Simulation summary

a-InGaZnO4 (cooling rate 3 K/ps), O atom (bonded to 1 Ga and 3 Zn; 3.35 Å from the defect) at an O vacancy (charge +2; the missing O was bonded to 2 In and 1 Zn; nearest metals In at 2.2 Å, Zn at 2.5 Å, Ga at 2.9 Å, In at 3.4 Å and Zn at 3.5 Å) by r²SCAN (remark: not checked against measurements; a learned potential made the glass; without the cell's charged background, about 0.2 eV higher per unit of positive charge; with the core hole its sign may differ) => initial-state O 1s binding-energy shift (relative to its element's mean in the defect-free film) 0.98 eV, initial-state O 1s binding-energy shift (relative to the same atom without the defect) 0.27 eV
amorphous 4:2:3 indium-gallium-zinc oxide, O atom (bonded to 1 In and 3 Zn; 2.77 Å from the defect) at an O vacancy (charge +2; the missing O was bonded to 2 In, 1 Ga and 1 Zn; nearest metals Ga at 2.0 Å, In at 2.1 Å, In at 2.5 Å, Zn at 2.6 Å and Zn at 3.2 Å) by r²SCAN (remark: not checked against measurements; a learned potential made the glass; without the cell's charged background, about 0.2 eV higher per unit of positive charge; with the core hole its sign may differ) => initial-state O 1s binding-energy shift (relative to its element's mean in the defect-free film) 0.59 eV, initial-state O 1s binding-energy shift (relative to the same atom without the defect) 0.43 eV
amorphous In2O3, O atom (bonded to 3 In; 3.93 Å from the defect) at an O vacancy holding two H (charge +2; as one H on metal and a hydroxyl; the missing O was bonded to 4 In; nearest metals In at 2.1 Å, In at 2.5 Å, In at 2.8 Å, In at 2.9 Å and In at 3.5 Å) by r²SCAN (remark: not checked against measurements; a learned potential made the glass; without the cell's charged background, about 0.2 eV higher per unit of positive charge; with the core hole its sign may differ) => initial-state O 1s binding-energy shift (relative to its element's mean in the defect-free film) -0.23 eV, initial-state O 1s binding-energy shift (relative to the same atom without the defect) 0.12 eV
amorphous In-Ga-O with In:Ga = 3:1, O atom (bonded to 2 In and 1 Ga; 3.58 Å from the defect) at interstitial H (charge +1; as a hydroxyl; nearest metals In at 2.6 Å, In at 2.7 Å, In at 2.8 Å, In at 2.9 Å and In at 3.0 Å) by r²SCAN (remark: not checked against measurements; a learned potential made the glass; includes a lasting rearrangement of the glass; without the cell's charged background, about 0.2 eV higher per unit of positive charge; with the core hole its sign may differ) => initial-state O 1s binding-energy shift (relative to its element's mean in the defect-free film) 0.04 eV, initial-state O 1s binding-energy shift (relative to the same atom without the defect) 0.00 eV
amorphous In-Ga-Zn oxide (In:Ga:Zn = 5:1:3), O atom (bonded to 3 In and 1 Zn; 3.02 Å from the defect) at an O vacancy (charge 0; the missing O was bonded to 4 In; nearest metals In at 1.7 Å, In at 1.9 Å, In at 2.1 Å, In at 2.6 Å and Zn at 3.2 Å) by r²SCAN (remark: not checked against measurements; a learned potential made the glass; it may ionize in a larger cell; with the core hole its sign may differ) => initial-state O 1s binding-energy shift (relative to its element's mean in the defect-free film) -0.18 eV, initial-state O 1s binding-energy shift (relative to the same atom without the defect) -0.03 eV
amorphous In-Ga-Zn oxide (In:Ga:Zn = 5:1:6), O atom (bonded to 2 In and 2 Zn; 3.18 Å from the defect) at an O vacancy holding one H (charge -1; as H on metal; the missing O was bonded to 2 In and 2 Zn; nearest metals Zn at 1.9 Å, In at 2.1 Å, In at 2.1 Å, Zn at 2.5 Å and In at 3.2 Å) by r²SCAN (remark: not checked against measurements; a learned potential made the glass; it may ionize in a larger cell; metals trap two of the electrons, and in HSE06 such forms are almost never as stable as charge +1; without the cell's charged background, about 0.2 eV higher per unit of positive charge; with the core hole its sign may differ) => initial-state O 1s binding-energy shift (relative to its element's mean in the defect-free film) -0.25 eV, initial-state O 1s binding-energy shift (relative to the same atom without the defect) 0.01 eV
amorphous In-Ga-Zn oxide (In:Ga:Zn = 1:2:1), O atom (bonded to 1 In, 1 Ga and 2 Zn; 3.18 Å from the defect) at interstitial H (charge -1; as a hydroxyl; nearest metals Ga at 2.4 Å, Zn at 2.5 Å, Zn at 2.5 Å, In at 2.6 Å and Ga at 2.8 Å) by r²SCAN (remark: not checked against measurements; a learned potential made the glass; metals trap two of the electrons, and in HSE06 such forms are almost never as stable as charge +1; without the cell's charged background, about 0.2 eV higher per unit of positive charge; with the core hole its sign may differ) => initial-state O 1s binding-energy shift (relative to its element's mean in the defect-free film) 0.49 eV, initial-state O 1s binding-energy shift (relative to the same atom without the defect) -0.15 eV
amorphous In-Zn-O with In:Zn = 1:3, O atom (bonded to 4 Zn; 3.83 Å from the defect) at interstitial H (charge -1; as H on metal; nearest metals Zn at 1.7 Å, Zn at 1.7 Å, Zn at 2.6 Å, Zn at 2.6 Å and Zn at 2.7 Å) by r²SCAN (remark: not checked against measurements; a learned potential made the glass; usually not the lowest form at this charge; without the cell's charged background, about 0.2 eV higher per unit of positive charge; with the core hole its sign may differ) => initial-state O 1s binding-energy shift (relative to its element's mean in the defect-free film) 0.38 eV, initial-state O 1s binding-energy shift (relative to the same atom without the defect) -0.04 eV
amorphous 3:2:1 indium-gallium-zinc oxide, O atom (bonded to 2 In and 1 Ga; 2.37 Å from the defect) at interstitial H (charge -1; as a hydroxyl; nearest metals Zn at 2.5 Å, Ga at 2.5 Å, In at 2.7 Å, In at 2.8 Å and Ga at 3.0 Å) by r²SCAN (remark: not checked against measurements; a learned potential made the glass; metals trap two of the electrons, and in HSE06 such forms are almost never as stable as charge +1; without the cell's charged background, about 0.2 eV higher per unit of positive charge; with the core hole its sign may differ) => initial-state O 1s binding-energy shift (relative to its element's mean in the defect-free film) -0.39 eV, initial-state O 1s binding-energy shift (relative to the same atom without the defect) -0.10 eV
amorphous 3:1:2 indium-gallium-zinc oxide, O atom (neighbours Zn at 1.98 Å (which has 4 O), Ga at 2.01 Å (5 O), In at 2.14 Å (5 O), In at 2.37 Å (4 O); 2.31 Å from the defect) at an O vacancy holding one H (charge -1; as H on metal; the missing O was bonded to 2 In and 2 Zn; nearest metals In at 1.3 Å, In at 1.7 Å, In at 2.8 Å, Zn at 3.8 Å and Ga at 3.8 Å) by r²SCAN (remark: not checked against measurements; a learned potential made the glass; metals trap two of the electrons, and in HSE06 such forms are almost never as stable as charge +1; without the cell's charged background, about 0.2 eV higher per unit of positive charge; with the core hole its sign may differ) => initial-state O 1s binding-energy shift (relative to its element's mean in the defect-free film) -0.65 eV, initial-state O 1s binding-energy shift (relative to the same atom without the defect) -0.63 eV
amorphous Ga2O3, O atom (bonded to 3 Ga; 3.30 Å from the defect) at an O vacancy (charge 0; the missing O was bonded to 3 Ga; nearest metals Ga at 1.2 Å, Ga at 1.9 Å, Ga at 2.5 Å, Ga at 3.3 Å and Ga at 3.4 Å) by r²SCAN (remark: not checked against measurements; a learned potential made the glass; includes a lasting rearrangement of the glass; with the core hole its sign may differ) => initial-state O 1s binding-energy shift (relative to its element's mean in the defect-free film) 0.17 eV, initial-state O 1s binding-energy shift (relative to the same atom without the defect) 0.15 eV
amorphous In-Ga-Zn oxide (In:Ga:Zn = 1:1:2), O atom (bonded to 1 In and 2 Ga; 3.64 Å from the defect) at interstitial H (charge +1; as a hydroxyl; nearest metals Zn at 2.6 Å, In at 2.6 Å, In at 2.8 Å, Zn at 2.8 Å and Ga at 3.0 Å) by r²SCAN (remark: not checked against measurements; a learned potential made the glass; without the cell's charged background, about 0.2 eV higher per unit of positive charge; with the core hole its sign may differ) => initial-state O 1s binding-energy shift (relative to its element's mean in the defect-free film) -0.13 eV, initial-state O 1s binding-energy shift (relative to the same atom without the defect) -0.04 eV
amorphous 2:2:1 indium-gallium-zinc oxide, O atom (bonded to 1 In and 2 Ga; 3.43 Å from the defect) at interstitial H (charge -1; as H on metal; nearest metals In at 1.8 Å, In at 1.9 Å, Ga at 2.7 Å, Ga at 3.2 Å and In at 3.4 Å) by r²SCAN (remark: not checked against measurements; a learned potential made the glass; usually not the lowest form at this charge; without the cell's charged background, about 0.2 eV higher per unit of positive charge; with the core hole its sign may differ) => initial-state O 1s binding-energy shift (relative to its element's mean in the defect-free film) -0.22 eV, initial-state O 1s binding-energy shift (relative to the same atom without the defect) -0.01 eV
amorphous 2:3:1 indium-gallium-zinc oxide, O atom (bonded to 1 In and 2 Ga; 3.67 Å from the defect) at an O vacancy (charge 0; the missing O was bonded to 1 In, 1 Ga and 1 Zn; nearest metals Ga at 1.4 Å, Zn at 2.0 Å, In at 2.0 Å, In at 3.3 Å and Zn at 3.4 Å) by r²SCAN (remark: not checked against measurements; a learned potential made the glass; with the core hole its sign may differ) => initial-state O 1s binding-energy shift (relative to its element's mean in the defect-free film) -0.35 eV, initial-state O 1s binding-energy shift (relative to the same atom without the defect) -0.39 eV
amorphous In-Ga-Zn oxide (In:Ga:Zn = 1:3:6), O atom (of a hydroxyl; neighbours Zn at 2.00 Å (which has 4 O), Zn at 2.12 Å (5 O), Zn at 2.19 Å (5 O); H at 0.990 Å; 0.99 Å from the defect) at interstitial H (charge +1; as a hydroxyl; nearest metals Zn at 2.4 Å, Zn at 2.5 Å, Zn at 2.6 Å, Zn at 2.8 Å and Zn at 2.9 Å) by r²SCAN (remark: not checked against measurements; a learned potential made the glass; includes a lasting rearrangement of the glass; without the cell's charged background, about 0.2 eV higher per unit of positive charge; with the core hole its sign may differ) => initial-state O 1s binding-energy shift (relative to its element's mean in the defect-free film) 0.81 eV, initial-state O 1s binding-energy shift (relative to the same atom without the defect) 0.57 eV
amorphous In-Ga-Zn oxide (In:Ga:Zn = 1:3:2), O atom (bonded to 1 Ga and 2 Zn; 3.32 Å from the defect) at interstitial H (charge -1; as a hydroxyl; nearest metals Zn at 2.4 Å, Zn at 2.5 Å, Zn at 2.8 Å, In at 2.9 Å and Ga at 2.9 Å) by r²SCAN (remark: not checked against measurements; a learned potential made the glass; metals trap two of the electrons, and in HSE06 such forms are almost never as stable as charge +1; without the cell's charged background, about 0.2 eV higher per unit of positive charge; with the core hole its sign may differ) => initial-state O 1s binding-energy shift (relative to its element's mean in the defect-free film) -0.72 eV, initial-state O 1s binding-energy shift (relative to the same atom without the defect) -0.01 eV